Calculated properties

When triclinic LiLaNdSbO6 (P-1) is calculated with r2SCAN meta-GGA, the E_f is -2.84 eV/atom.

We ran r2SCAN meta-GGA on Ac3GeS2 (Immm) and found that its E_f is -1.91 eV/atom.

When trigonal CsHf11Bi3 (P-3m1) is calculated with r2SCAN+rVV10, the E_f is -0.17 eV/atom.

When trigonal Mg2FeO3 (P-3m1) is calculated with HSE06 hybrid DFT, the E_f is -2.37 eV/atom.

We ran r2SCAN meta-GGA on palmierite-type Ba3V2O8 and found that its E_f is -3.16 eV/atom.

We ran r2SCAN meta-GGA on cubic Zr4Co2N (Fd-3m) and found that its E_f is -0.72 eV/atom.

When tetragonal HgBeTe2 (I-42d) is calculated with r2SCAN+rVV10, the E_f is -0.30 eV/atom.

We ran r2SCAN+rVV10 on orthorhombic CuZnBeGaS4 (P2221) and found that its E_f is -0.90 eV/atom.

When NiScAlO4 (P4122) is calculated with r2SCAN+U, the E_f is -2.93 eV/atom.

We ran r2SCAN meta-GGA on tetragonal NaCa3Dy2Ru6Si6 (P4mm) and found that its E_f is -0.76 eV/atom.

When hexagonal CsLaTh2O6 (P63/mmc) is calculated with HSE06 hybrid DFT, the E_f is -3.41 eV/atom.

When monoclinic KNiO2 (C2/m) is calculated with r2SCAN+U, the E_f is -1.25 eV/atom.

We ran r2SCAN meta-GGA on orthorhombic Ta (Pmma) and found that its E_f is 0.06 eV/atom.

We ran r2SCAN meta-GGA on rhombohedral Th(CN2)2 (R-3) and found that its E_f is -0.66 eV/atom.

When orthorhombic Sr4MnTiO8 (Cmmm) is calculated with r2SCAN+U, the E_f is -3.07 eV/atom.

When Ba2MgIr2 (C2/m) is calculated with r2SCAN+rVV10, the E_f is -0.04 eV/atom.

We ran r2SCAN meta-GGA on tetragonal Zr3Ir (I-42m) and found that its E_f is -0.57 eV/atom.

We ran r2SCAN+rVV10 on orthorhombic SmBr3 (Cmcm) and found that its E_f is -2.17 eV/atom. Experimentally, SmBr3 (Cmcm) has a formation enthalpy of -857 kJ/mol.

When trigonal LaMgAgAs2 (P3m1) is calculated with r2SCAN meta-GGA, the E_f is -1.03 eV/atom.

We ran r2SCAN meta-GGA on trigonal K2NaRuO5 (P31) and found that its E_f is -1.43 eV/atom.

We ran DFT (PBEsol) on AlB2-type CrB2 (P6/mmm) and found that its E_f is -0.38 eV/atom. In experiments on it, the formation enthalpy is -30 kcal/mol (hexagonal).

We ran r2SCAN meta-GGA on Sn3NbOF11 (P1) and found that its E_f is -2.76 eV/atom.

When rocksalt ThN (Fm-3m) (without spin polarization) is calculated with r2SCAN meta-GGA, the E_f is -1.73 eV/atom. As measured, ThN (Fm-3m) has a formation enthalpy of -93.5 kcal/mol, or -2.03 eV/atom (single crystal, 298 K).

When orthorhombic CeCoSi (Pnma) is calculated with r2SCAN meta-GGA, the E_f is -0.61 eV/atom.

We ran r2SCAN meta-GGA on orthorhombic PaVO5 (Pba2) and found that its E_f is -3.19 eV/atom.

When Pd3Cu (Cmmm) is calculated with r2SCAN meta-GGA, the E_f is -0.05 eV/atom.

We ran r2SCAN meta-GGA on monoclinic K2Ra2BaO4 (C2/m) and found that its E_f is -2.11 eV/atom.

When tetragonal Sr7ZnSn8O24 (P-4m2) is calculated with r2SCANh, the E_f is -2.36 eV/atom.

We ran r2SCAN+D4 on orthorhombic AgC4N3 (Ima2) and found that its E_f is 0.50 eV/atom.

When trigonal KBa2BiI2 (P-3m1) is calculated with r2SCANh, the E_f is -1.68 eV/atom.

We ran r2SCAN meta-GGA on Ti2InN MAX phase and found that its E_f is -1.21 eV/atom.

We ran r2SCAN meta-GGA on tetragonal V6ReTc (I4/mmm) and found that its E_f is -0.29 eV/atom.